Computed values

Q: What does DFT (r2SCAN) give for NbRbIF5 (#1)?
A: The magnetization M is 0.00 Bohr magnetons per atom.

Q: What does r²SCAN+rVV10 give for Na2PtCl6 (R-3)?
A: The magnetization M is 0.00 Bohr magnetons per atom.

Task: estimate the DFT (r2SCAN) result for Bi2MgCa (#129).
Answer: magnetization M 0.00 Bohr magnetons per atom

Q: What does DFT (r2SCAN) give for Ga2SrSb2O7 (#155)?
A: The magnetization M is 0.00 Bohr magnetons per atom.

Task: estimate the DFT (r2SCAN) result for AlPdLi3 (#166).
Answer: magnetization M 0.00 Bohr magnetons per atom

Q: What does DFT (r2SCAN) give for Cd(SeCN)2 (cadmium selenocyanate) (#14)?
A: The magnetization M is 0.00 Bohr magnetons per atom.

Q: What does r²SCAN+rVV10 give for TiLi2P2 (#122)?
A: The magnetization M is 0.00 Bohr magnetons per atom.

Q: What does r²SCAN+rVV10 give for Pb2TlPdI (#123)?
A: The magnetization M is 0.00 Bohr magnetons per atom.

Task: estimate the DFT (r2SCAN) result for NaSbS2 (Pm).
Answer: magnetization M 0.00 Bohr magnetons per atom

Task: estimate the DFT (r2SCAN) result for Li2HPO4 (lithium hydrogen phosphate) (#31).
Answer: magnetization M 0.00 Bohr magnetons per atom

Task: estimate the r²SCAN+rVV10 result for NiCrW2B3 (#63) (remark: the magnetic order is undecided).
Answer: magnetization M 0.00 Bohr magnetons per atom

Task: estimate the DFT (PBEsol) result for YRuAsO (P4/nmm).
Answer: magnetization M 0.00 Bohr magnetons per atom

Task: estimate the DFT (r2SCAN) result for stannite copper cadmium germanium sulfide.
Answer: magnetization M 0.00 Bohr magnetons per atom

Q: What does DFT (r2SCAN) give for NiScPH (#187)?
A: The magnetization M is 0.00 Bohr magnetons per atom.

Task: estimate the DFT (r2SCAN) result for GaCoCa3O6 (#167).
Answer: magnetization M 0.00 Bohr magnetons per atom

Task: estimate the DFT (r2SCAN) result for GaTlSe (#164).
Answer: magnetization M 0.00 Bohr magnetons per atom